Computed values

| Compound | Functional | Remark | Result |
|---|---|---|---|
| reaction Co(CH3CH(CH2)CH3)Cl* → CoCl* + CH3CH(CH2)CH3* on Al/Co-terminated CoAl(110) | harmonic transition-state theory on rev-vdW-DF2 | this method missed its lab check on barriers; the program warned about an electronic state | log10 of the forward rate constant in s⁻¹ at 200 °C 11.3; log10 of the forward rate constant in s⁻¹ at 300 °C 11.8; log10 of the forward rate constant in s⁻¹ at 400 °C 12.1; log10 of the backward rate constant in site⁻¹ s⁻¹ at 300 °C and unit coverages 7.1 |
| decomposition of HfNCl2* into HfCl2* and N* over Hf/N-terminated HfN(100) | harmonic transition-state theory on RPBE//rev-vdW-DF2 | the program warned about an electronic state | log10 of the forward rate constant in s⁻¹ at 200 °C -20.2; log10 of the forward rate constant in s⁻¹ at 300 °C -14.4; log10 of the forward rate constant in s⁻¹ at 400 °C -10.4; log10 of the backward rate constant in site⁻¹ s⁻¹ at 300 °C and unit coverages 6.1 |
| the reaction CCHCHCH(C)O* → CHCHC* + CCHO* on Ir(211) | harmonic transition-state theory on r²SCAN+rVV10//rev-vdW-DF2 | the same calculation in rev-vdW-DF2 missed its lab check on barriers | log10 of the forward rate constant in s⁻¹ at 200 °C 6.1; log10 of the forward rate constant in s⁻¹ at 300 °C 7.4; log10 of the forward rate constant in s⁻¹ at 400 °C 8.4; log10 of the backward rate constant in site⁻¹ s⁻¹ at 300 °C and unit coverages -0.7 |
| elementary step CH2CC* + * → CH2* + C2* on Mo(111) | harmonic transition-state theory on optB88-vdW//rev-vdW-DF2 | the same calculation in rev-vdW-DF2 missed its lab check on barriers | log10 of the forward rate constant in s⁻¹ at 200 °C 4.1; log10 of the forward rate constant in s⁻¹ at 300 °C 5.7; log10 of the forward rate constant in s⁻¹ at 400 °C 6.8; log10 of the backward rate constant in site⁻¹ s⁻¹ at 300 °C and unit coverages 4.1 |
| dissociation of adsorbed Mo(CO)3 into adsorbed Mo(CO)2 and CO on the Si-terminated (112) surface of tetragonal MoSi2 | harmonic transition-state theory on r²SCAN+rVV10//rev-vdW-DF2 | the same calculation in rev-vdW-DF2 missed its lab check on barriers | log10 of the forward rate constant in s⁻¹ at 200 °C 4.5; log10 of the forward rate constant in s⁻¹ at 300 °C 5.9; log10 of the forward rate constant in s⁻¹ at 400 °C 6.9; log10 of the backward rate constant in site⁻¹ s⁻¹ at 300 °C and unit coverages 11.0 |
| conversion of adsorbed CH3C(CH3)O and adsorbed oxygen into adsorbed CH3C(CH2)O and adsorbed OH on Cu(111) | harmonic transition-state theory on RPBE//rev-vdW-DF2 | a lower minimum lies just before the saddle | log10 k_fwd (s⁻¹ per site, unit coverages) at 200 °C 8.1; log10 k_fwd (s⁻¹ per site, unit coverages) at 300 °C 8.7; log10 k_fwd (s⁻¹ per site, unit coverages) at 400 °C 9.1 |
| dissociation of adsorbed CH2C(CH)CH into adsorbed CH2CCH and adsorbed CH on the Ru/Si-terminated (110) surface of CsCl-type RuSi | harmonic transition-state theory on RPBE//rev-vdW-DF2 | - | log10 of the forward rate constant in s⁻¹ at 200 °C 2.4; log10 of the forward rate constant in s⁻¹ at 300 °C 4.3; log10 of the forward rate constant in s⁻¹ at 400 °C 5.6; log10 of the backward rate constant in site⁻¹ s⁻¹ at 300 °C and unit coverages 5.5 |
| Ti(HCl)(NH)Cl* dissociation into Ti(NH)Cl* and HCl* on the N/Ti-terminated TiN(100) surface | harmonic transition-state theory on RPBE//rev-vdW-DF2 | freeing the products takes more than this barrier; a reactant or product has no intact minimum | log10 of the forward rate constant in s⁻¹ at 200 °C 11.5; log10 of the forward rate constant in s⁻¹ at 300 °C 11.7; log10 of the forward rate constant in s⁻¹ at 400 °C 11.8 |